DFT results

1. Ti₁₁CrGa₆ [P6̄2m]: PBEsol+DMFT at 600 K with a fixed double counting, paramagnetic paramagnet's gap by DMFT 0.0 eV, mass enhancement by DMFT 1.49, electronic heat capacity coefficient γ by DMFT, per formula unit 105.1 mJ/(mol K²), instantaneous local moment by DMFT 2.87 μB, lasting local moment by DMFT 1.92 μB
2. V₄MnCo₃ [Im3̄m], j: 0.4, double counting: fixed, bands: r2scan, kelvin: 600: r2SCAN+DMFT at 600 K with J = 0.4 eV and a fixed double counting, paramagnetic paramagnet's gap by DMFT 0.0 eV, mass enhancement by DMFT 1.50, electronic heat capacity coefficient γ by DMFT, per formula unit 69.3 mJ/(mol K²), paramagnet's largest lasting local moment along one axis by DMFT 0.42 μB, largest instantaneous local moment along one axis by DMFT 1.75 μB
3. TaMn₂B₄ [Immm], double counting: fixed, bands: r2scan, kelvin: 600: r2SCAN+DMFT at 600 K with a fixed double counting, paramagnetic paramagnet's gap by DMFT 0.0 eV, lasting local moment by DMFT 1.52 μB, instantaneous local moment by DMFT 2.35 μB
4. NbGa₄ [Im3̄m], double counting: fixed, bands: pbesol, kelvin: 600: PBEsol+DMFT at 600 K with a fixed double counting, paramagnetic paramagnet's gap by DMFT 0.0 eV, mass enhancement by DMFT 1.10, electronic heat capacity coefficient γ by DMFT, per formula unit 15.2 mJ/(mol K²), paramagnet's largest lasting local moment along one axis by DMFT 0.30 μB, largest instantaneous local moment along one axis by DMFT 1.71 μB
5. Nb₈Fe₇CoSb₈ [F4̄3m], double counting: fixed, bands: pbesol, kelvin: 600: PBEsol+DMFT at 600 K with a fixed double counting, paramagnetic paramagnet's gap by DMFT 0.0 eV, mass enhancement by DMFT 1.12, electronic heat capacity coefficient γ by DMFT, per formula unit 20.2 mJ/(mol K²), lasting local moment by DMFT 0.10 μB, largest instantaneous local moment along one axis by DMFT 1.68 μB
6. VCrAl [I4mm], u: 6.3, j: 0.76, double counting: fixed, bands: r2scan, kelvin: 600: r2SCAN+DMFT at 600 K with U = 6.3 eV, J = 0.76 eV and a fixed double counting, paramagnetic paramagnet's gap by DMFT 0.0 eV, paramagnet's largest lasting local moment along one axis by DMFT 0.38 μB, largest instantaneous local moment along one axis by DMFT 2.07 μB
7. Mg₂Ti [P3̄m1], double counting: fixed, bands: r2scan, kelvin: 600: r2SCAN+DMFT at 600 K with a fixed double counting, paramagnetic paramagnet's gap by DMFT 0.0 eV, mass enhancement by DMFT 1.27, paramagnet's largest lasting local moment along one axis by DMFT 0.36 μB, largest instantaneous local moment along one axis by DMFT 1.74 μB
8. Co4Ga3 [I4/mmm], double counting: fixed, bands: pbesol, kelvin: 600: PBEsol+DMFT at 600 K with a fixed double counting, paramagnetic paramagnet's gap by DMFT 0.0 eV, mass enhancement by DMFT 2.36, electronic heat capacity coefficient γ by DMFT, per formula unit 50.6 mJ/(mol K²), paramagnet's largest lasting local moment along one axis by DMFT 0.78 μB, largest instantaneous local moment along one axis by DMFT 1.56 μB
9. La₂₀Mn₈AgC₁₂Sb₇ [Fm3̄m], double counting: fixed, bands: pbesol, kelvin: 600: PBEsol+DMFT at 600 K with a fixed double counting, paramagnetic paramagnet's gap by DMFT 0.0 eV, mass enhancement by DMFT 2.02, electronic heat capacity coefficient γ by DMFT, per formula unit 220.5 mJ/(mol K²), paramagnet's largest lasting local moment along one axis by DMFT 1.18 μB, largest instantaneous local moment along one axis by DMFT 2.23 μB
10. Co4GeSi3 [R3], double counting: fixed, bands: r2scan, kelvin: 600: r2SCAN+DMFT at 600 K with a fixed double counting, paramagnetic paramagnet's gap by DMFT 0.0 eV, mass enhancement by DMFT 1.30, electronic heat capacity coefficient γ by DMFT, per formula unit 4.3 mJ/(mol K²), paramagnet's largest lasting local moment along one axis by DMFT 0.07 μB, largest instantaneous local moment along one axis by DMFT 1.30 μB
11. Ti2Mn3Ge [P63/mmc], double counting: fixed, bands: pbesol, kelvin: 600: PBEsol+DMFT at 600 K with a fixed double counting, paramagnetic paramagnet's gap by DMFT 0.0 eV, mass enhancement by DMFT 2.20, electronic heat capacity coefficient γ by DMFT, per formula unit 34.6 mJ/(mol K²), paramagnet's largest lasting local moment along one axis by DMFT 1.08 μB, largest instantaneous local moment along one axis by DMFT 2.31 μB
12. Cu3Au-type Ni₃Pt: r2SCAN+DMFT at 600 K with a fixed double counting, paramagnetic paramagnet's gap by DMFT 0.0 eV, largest instantaneous local moment along one axis by DMFT 1.03 μB, paramagnet's largest lasting local moment along one axis by DMFT 0.30 μB
13. NiRhSe4 [P21/c], double counting: fixed, bands: r2scan, kelvin: 600: r2SCAN+DMFT at 600 K with a fixed double counting, paramagnetic paramagnet's gap by DMFT 0.0 eV, paramagnet's largest lasting local moment along one axis by DMFT 0.58 μB, largest instantaneous local moment along one axis by DMFT 1.21 μB
14. CoNiGe [Pnma], double counting: fixed, bands: r2scan, kelvin: 600: r2SCAN+DMFT at 600 K with a fixed double counting, paramagnetic paramagnet's gap by DMFT 0.0 eV, paramagnet's largest lasting local moment along one axis by DMFT 0.36 μB, largest instantaneous local moment along one axis by DMFT 1.43 μB
15. Heusler Ru2MnGa [Fm-3m], double counting: fixed, kelvin: 600: PBEsol+DMFT at 600 K with a fixed double counting, paramagnetic paramagnet's gap by DMFT 0.0 eV, lasting local moment by DMFT 2.90 μB, instantaneous local moment by DMFT 3.18 μB
16. NbFeGe [P6̄2m], double counting: fixed, bands: pbesol, kelvin: 600: PBEsol+DMFT at 600 K with a fixed double counting, paramagnetic paramagnet's gap by DMFT 0.0 eV, mass enhancement by DMFT 3.58, electronic heat capacity coefficient γ by DMFT, per formula unit 51.1 mJ/(mol K²), paramagnet's largest lasting local moment along one axis by DMFT 1.40 μB, largest instantaneous local moment along one axis by DMFT 2.11 μB
17. Co₂ZnAl [Fm3̄m], double counting: fixed, bands: pbesol, kelvin: 600: PBEsol+DMFT at 600 K with a fixed double counting, paramagnetic paramagnet's gap by DMFT 0.0 eV, mass enhancement by DMFT 1.47, electronic heat capacity coefficient γ by DMFT, per formula unit 6.0 mJ/(mol K²), paramagnet's largest lasting local moment along one axis by DMFT 0.15 μB, largest instantaneous local moment along one axis by DMFT 1.33 μB
18. Ti₆CO₂ [P3̄1m]: PBEsol+DMFT at 600 K with a fixed double counting, paramagnetic paramagnet's gap by DMFT 0.0 eV, mass enhancement by DMFT 1.21, electronic heat capacity coefficient γ by DMFT, per formula unit 22.8 mJ/(mol K²), instantaneous local moment by DMFT 1.59 μB, lasting local moment by DMFT 0.14 μB
19. HfTi2C3 [Immm]: PBEsol+DMFT at 600 K with a fixed double counting, paramagnetic paramagnet's gap by DMFT 0.0 eV, mass enhancement by DMFT 1.03, electronic heat capacity coefficient γ by DMFT, per formula unit 2.2 mJ/(mol K²), largest instantaneous local moment along one axis by DMFT 1.48 μB, paramagnet's largest lasting local moment along one axis by DMFT 0.03 μB
20. ordered PrMn₂Ge₀.₂₅Si₀.₇₅C [P4mm]: r2SCAN+DMFT at 600 K with a fixed double counting, paramagnetic (remark: 4f levels left out; 4f moments left out) paramagnet's gap by DMFT 0.0 eV, lasting local moment by DMFT 1.67 μB
21. Ca2La2NiTi2N6 [I4/mmm], double counting: fixed, bands: pbesol, kelvin: 600: PBEsol+DMFT at 600 K with a fixed double counting, paramagnetic paramagnet's gap by DMFT 0.0 eV, mass enhancement by DMFT 1.26, electronic heat capacity coefficient γ by DMFT, per formula unit 6.0 mJ/(mol K²), paramagnet's largest lasting local moment along one axis by DMFT 0.21 μB, largest instantaneous local moment along one axis by DMFT 1.04 μB
22. NiPd [P6̄m2], u: 4.0, double counting: fixed, bands: pbesol, kelvin: 600: PBEsol+DMFT at 600 K with U = 4 eV and a fixed double counting, paramagnetic paramagnet's gap by DMFT 0.0 eV, mass enhancement by DMFT 1.63, electronic heat capacity coefficient γ by DMFT, per formula unit 35.7 mJ/(mol K²), paramagnet's largest lasting local moment along one axis by DMFT 0.48 μB, largest instantaneous local moment along one axis by DMFT 1.10 μB
23. Sc₄TiN₄ [I4/m]: r2SCAN+DMFT at 600 K with a fixed double counting, paramagnetic paramagnet's gap by DMFT 0.0 eV, mass enhancement by DMFT 1.13, electronic heat capacity coefficient γ by DMFT, per formula unit 7.4 mJ/(mol K²), largest instantaneous local moment along one axis by DMFT 1.47 μB, paramagnet's largest lasting local moment along one axis by DMFT 0.20 μB
24. Sc₂TiN₃ [I4/mmm]: PBEsol+DMFT at 600 K with a fixed double counting, paramagnetic paramagnet's gap by DMFT 0.0 eV, mass enhancement by DMFT 1.13, electronic heat capacity coefficient γ by DMFT, per formula unit 3.6 mJ/(mol K²), largest instantaneous local moment along one axis by DMFT 1.42 μB, paramagnet's largest lasting local moment along one axis by DMFT 0.08 μB
25. FePd₂Au [P4/mmm]: r2SCAN+DMFT at 600 K with a fixed double counting, paramagnetic paramagnet's gap by DMFT 0.0 eV, largest instantaneous local moment along one axis by DMFT 3.04 μB, paramagnet's largest lasting local moment along one axis by DMFT 2.91 μB
26. Pd₁₅P₂ [R3̄]: PBEsol+DMFT at 600 K with a fixed double counting, paramagnetic paramagnet's gap by DMFT 0.0 eV, mass enhancement by DMFT 1.06, electronic heat capacity coefficient γ by DMFT, per formula unit 11.3 mJ/(mol K²), largest instantaneous local moment along one axis by DMFT 0.71 μB, paramagnet's largest lasting local moment along one axis by DMFT 0.02 μB
27. Ta₃Mn₃C [Fd3̄m], double counting: fixed, bands: pbesol, kelvin: 600: PBEsol+DMFT at 600 K with a fixed double counting, paramagnetic paramagnet's gap by DMFT 0.0 eV, mass enhancement by DMFT 1.64, electronic heat capacity coefficient γ by DMFT, per formula unit 45.2 mJ/(mol K²), paramagnet's largest lasting local moment along one axis by DMFT 0.74 μB, largest instantaneous local moment along one axis by DMFT 2.14 μB
28. Ti₄Mn₅NiGe₂ [Amm2], double counting: fixed, bands: r2scan, kelvin: 600: r2SCAN+DMFT at 600 K with a fixed double counting, paramagnetic paramagnet's gap by DMFT 0.0 eV, paramagnet's largest lasting local moment along one axis by DMFT 1.13 μB, largest instantaneous local moment along one axis by DMFT 2.32 μB
29. LaNb₂O₆ [Pnma], double counting: following, bands: pbesol, kelvin: 600: PBEsol+DMFT at 600 K, paramagnetic paramagnet's gap by DMFT 0.0 eV, mass enhancement by DMFT 1.25, electronic heat capacity coefficient γ by DMFT, per formula unit 10.2 mJ/(mol K²), paramagnet's largest lasting local moment along one axis by DMFT 0.18 μB, largest instantaneous local moment along one axis by DMFT 1.41 μB
30. thallium metavanadate (TlVO₃) [Pm3̄m], double counting: following, bands: pbesol, kelvin: 600: PBEsol+DMFT at 600 K, paramagnetic paramagnet's gap by DMFT 0.0 eV, mass enhancement by DMFT 1.30, electronic heat capacity coefficient γ by DMFT, per formula unit 10.4 mJ/(mol K²), paramagnet's largest lasting local moment along one axis by DMFT 0.31 μB, largest instantaneous local moment along one axis by DMFT 1.56 μB
31. Nb4Mn6ZnGa [P-3m1], double counting: fixed, bands: r2scan, kelvin: 600: r2SCAN+DMFT at 600 K with a fixed double counting, paramagnetic paramagnet's gap by DMFT 0.0 eV, mass enhancement by DMFT 1.45, electronic heat capacity coefficient γ by DMFT, per formula unit 47.0 mJ/(mol K²), paramagnet's largest lasting local moment along one axis by DMFT 0.51 μB, largest instantaneous local moment along one axis by DMFT 2.00 μB
32. SrRu3O9 [P-3m1], double counting: following, bands: pbesol, kelvin: 600: PBEsol+DMFT at 600 K, paramagnetic paramagnet's gap by DMFT 0.0 eV, mass enhancement by DMFT 1.55, electronic heat capacity coefficient γ by DMFT, per formula unit 28.4 mJ/(mol K²), paramagnet's largest lasting local moment along one axis by DMFT 0.67 μB, largest instantaneous local moment along one axis by DMFT 1.82 μB